At the SevenNet-0 (machine-learned potential) level, ZrHf2Al4 [I4/mmm] shows a V/N of 19.2 A^3/atom. At the rVV10 level, C5H4N2O3Te2 [P-1, triclinic] (at 2 GPa) shows a computed minimum vertical band gap of 1.523 eV. According to r²SCAN, LaCa6 intermetallic [R-3, rhombohedral] has a formation energy from the elements of 0.05 eV atom⁻¹. According to PET-OMat-S (machine-learned potential), Fe2Pt3Ni3 intermetallic [Cm, monoclinic] has a V/N of 13.1 A^3/atom. According to MACE-MPA-0 (machine-learned potential), AsBrFe2 [R3m, rhombohedral] (remark: not the ground state; doubtful: it relaxed to a cell whose proportions differ from the given one's by over 8%) has an incompressibility of 46 GPa. At the r²SCAN level, the cadmium sulfide CdS [P6_3mc, hexagonal] shows a computed minimum vertical band gap of 1.465 eV. In experiments on CdS (sphalerite, F-43m), the band gap is 2.42 eV (298 K). At the LDA (VWN) level, the strontium silver germanide SrAg4Ge3 [P4/mmm, tetragonal] shows a computed band gap of 0.00 eV. At the LDA level, As2Bi4Se3 [P-3m1, trigonal] shows a hole effective mass (harmonic mean over directions) of 0.345 m_e.